DFT results

ScPb2NbO6 (Pmm2, orthorhombic), biaxial ε∥ = -1%, (010) plane
functional: PBE
remark: doubtful
average electron effective mass: 0.78 mₑ

ordered Ga0.4Al0.6As (R3m, rhombohedral)
functional: PBEsol
calculated Eg (direct): 0.954 eV

Zr2MoRu3Si3 (Amm2, orthorhombic), uniaxial strain ε = +2% along [100]
functional: PBEsol
volume per atom: 15.0 Å³/atom

YbMn2Sb2 (P-3m1), -3% biaxial strain in the (0001) plane, other dimensions held
functional: PBEsol
remark: 4f moments left out
total magnetic moment per atom: 0.00 μB/atom

PtCu3 (Pm-3m, cubic)
functional: vdW-DF-cx
volume per atom: 12.5 Å³/atom

α-quartz silica (P3221, trigonal)
functional: BKS (force field)
Debye temperature ΘD from the average sound velocity: 555.5 K
observed: Debye temperature = 572 K (alpha-quartz, single crystal, 298 K, from elastic constants)

rutile germanium dioxide (P42/mnm, tetragonal), shear strain of +1.12% between the [110] and [001] directions
functional: PBEsol
remark: without LO-TO splitting
ω_max(Γ): 817 cm⁻¹
observed: unstrained GeO2 (rutile, P42/mnm): highest zone-centre phonon = 870 cm⁻¹ (single crystal, B2g, Raman)

ordered MoSe1.75S0.25, 2D form, in-plane εxx = εyy = +2%
functional: PBEsol
mean distance to the closest neighbouring atom: 2.486 Å
thickness t measured between outermost atomic centres: 3.331 Å
minimum distance from Mo to its nearest neighbors: 2.404 Å
longest center-to-vertex distance in the Mo coordination polyhedron: 2.535 Å

In2PN (R3m, rhombohedral)
functional: PBE
E_f: 0.10 eV per atom

ScYO3 (R3c, rhombohedral), uniaxial strain ε = -1.5% along [0001]
functional: r2SCAN
calculated Eg (direct): 4.983 eV

ZrSSe, 2D form
functional: PBEsol
remark: doubtful
VBM depth below vacuum: 5.75 eV

Li2S (Pn-3m)
functional: r2SCAN
density: 1.076 g/cm^3
mean distance to the closest neighbouring atom: 2.258 Å
a-axis lattice constant: 5.214 Å
mean bond length between the Li site and its 2 nearest neighbours: 2.258 Å
observed: Li2S (cubic, Fm-3m): density = 1.64 g/cm³ (298 K)